Computed values

* GeSi2C2Sn (Cm), B substituting for Si, 1 in 10: r2SCAN+D3(BJ)-ATM substitution energy 0.76 eV
* Mo₃SeS₂Te₃, isolated sheet: WC theoretical band gap 1.35 eV
* chalcopyrite BeSiAs2 (I-42d): r²SCAN lattice constant a 5.343 Å, lattice constant c 10.64 Å
* SbI₃F₈ (P1̄, no. 2): PBE+D3(BJ) (remark: doubtful) hole mass (harmonic mean over directions) 3.640 m_e